SiI3OH adsorbed on the (110) facet of tetragonal-phase MoSi2 terminated by molybdenum and silicon by detailed balance with unit sticking on r2SCAN+rVV10//rev-vdW-DF2 (remark: the same calculation in rev-vdW-DF2 missed its lab check on binding energies) -> log10 of the desorption rate constant in s⁻¹ at 200 °C -12.1, log10 of the desorption rate constant in s⁻¹ at 300 °C -6.9, log10 of the desorption rate constant in s⁻¹ at 400 °C -3.3
SiF3CH3/NbSi2(10-12) (Si-terminated) by detailed balance with unit sticking on r2SCAN+rVV10//rev-vdW-DF2 (remark: the same calculation in rev-vdW-DF2 missed its lab check on binding energies) -> log10 of the desorption rate constant in s⁻¹ at 200 °C 12.4, log10 of the desorption rate constant in s⁻¹ at 300 °C 12.8, log10 of the desorption rate constant in s⁻¹ at 400 °C 13.1